orthorhombic Ag2AsS3 (No. 44), -4.5% equibiaxial strain in (100), other strain components zero by DFT (PBEsol) → energy relative to the unstrained cell 33.67 meV/atom, mean in-plane stress, positive in tension -6.035 GPa
trigonal AlGa2NP2 (No. 156) by PET-OMAD-S+D3(BJ) (machine-learned potential) → shear modulus (Hill average) 46.23 GPa, Young's modulus (Hill average) 120.6 GPa, elastic constant C11 161.3 GPa, elastic constant C12 66.77 GPa, elastic constant C13 65.28 GPa, elastic constant C33 211.5 GPa
hexagonal MoN2 (No. 187), under 2.5 GPa by PET-MAD-S 1.6 (machine-learned potential) → volume 9.2 Å³/atom
rhombohedral Cd5S2Se3 (No. 166) by hybrid DFT (HSE06) → volume 21.9 Å³/atom